Within HSE06 hybrid DFT, YWB4 in #55 is found to have a theoretical band gap Eg of 0.41 eV.
Within MS2, BaYAlTiO6 in Pc is found to have a cell volume per atom of 11.4 Å³ per atom.